When amorphous Ge20Se50Te30 is calculated with r2SCAN with HSE06's shift (remark: a learned potential made the glass; this method failed a lab check: Tauc gap, between like materials), the calculated optical band gap (Tauc) is 1.04 eV.
When Hf0.58La0.28Al0.14OxNy glass (N/(N+O) = 0.1) is calculated with r2SCAN with HSE06's shift (remark: a learned potential made the glass), the calculated optical band gap (Tauc) is 4.50 eV and the refractive index at a wavelength of 633 nm is 2.073.
When In0.2Ge0.5Te0.3 glass is calculated with r2SCAN with HSE06's shift (remark: a learned potential made the glass; this method failed a lab check: Tauc gap, between like materials), the calculated optical band gap (Tauc) is 0.267 eV.
When Si0.49B0.21Al0.15Zn0.15O1.67 glass is calculated with r2SCAN with HSE06's shift (remark: a learned potential made the glass), the calculated optical band gap (Tauc) is 5.66 eV and the refractive index at a wavelength of 633 nm is 1.535.
When Sn0.77Zn0.1Al0.08Ga0.05O1.835 glass is calculated with r2SCAN with HSE06's shift (remark: a learned potential made the glass), the calculated optical band gap (Tauc) is 2.34 eV and the refractive index at a wavelength of 633 nm is 2.035.
We ran r2SCAN with HSE06's shift on Hf0.53Ta0.25Al0.22O2.015 glass (remark: a learned potential made the glass) and found that its calculated optical band gap (Tauc) is 5.01 eV and its refractive index at a wavelength of 633 nm is 2.030.
We ran r2SCAN with HSE06's shift on amorphous Al53Si35Zn12 oxide (remark: a learned potential made the glass) and found that its calculated optical band gap (Tauc) is 5.20 eV and its refractive index at a wavelength of 633 nm is 1.626.
When Si0.46Al0.33B0.21OxNy glass (N/(N+O) = 0.45) is calculated with r2SCAN with HSE06's shift (remark: a learned potential made the glass), the calculated optical band gap (Tauc) is 5.20 eV and the refractive index at a wavelength of 633 nm is 1.766.
We ran r2SCAN with HSE06's shift on Zr0.47Al0.29Ta0.24O1.975 glass (remark: a learned potential made the glass) and found that its calculated optical band gap (Tauc) is 4.95 eV and its refractive index at a wavelength of 633 nm is 2.062.
When amorphous Ge9Ag5Te66S20 is calculated with r2SCAN with HSE06's shift (remark: a learned potential made the glass; this method failed a lab check: Tauc gap, between like materials), the calculated optical band gap (Tauc) is 0.536 eV.
We ran r2SCAN with HSE06's shift on Ge49S23Se28 glass (remark: a learned potential made the glass; this method failed a lab check: Tauc gap, between like materials) and found that its calculated optical band gap (Tauc) is 0.973 eV.
We ran r2SCAN with HSE06's shift on Al0.55Si0.45OxNy glass (N/(N+O) = 0.29) (remark: a learned potential made the glass) and found that its calculated optical band gap (Tauc) is 5.28 eV and its refractive index at a wavelength of 633 nm is 1.748.
We ran r2SCAN with HSE06's shift on amorphous Si79Li21 oxide (remark: a learned potential made the glass) and found that its calculated optical band gap (Tauc) is 7.30 eV and its refractive index at a wavelength of 633 nm is 1.499.
When Si0.75Zr0.17B0.08O1.96 glass is calculated with r2SCAN with HSE06's shift (remark: a learned potential made the glass), the calculated optical band gap (Tauc) is 6.04 eV and the refractive index at a wavelength of 633 nm is 1.560.
When amorphous Hf69Nb31 oxide is calculated with r2SCAN with HSE06's shift (remark: a learned potential made the glass), the calculated optical band gap (Tauc) is 4.22 eV and the refractive index at a wavelength of 633 nm is 2.154.
We ran r2SCAN with HSE06's shift on amorphous Ge21In15Te64 (remark: a learned potential made the glass; this method failed a lab check: Tauc gap, between like materials) and found that its calculated optical band gap (Tauc) is 0.562 eV.